Simulation summary

## NbRh6In5 (Cmmm)
r2SCAN results
unscreened intraband plasma energy: 3.63 eV
minimum unscreened plasma energy over polarizations: 2.14 eV
lowest-energy plasmon: 12.29 eV
solar-weighted absorptance of an optically thick sample: 45 %
visible transmittance T_vis at a film thickness of 10 nm: 18 %
hyperbolic window width: 0.06 eV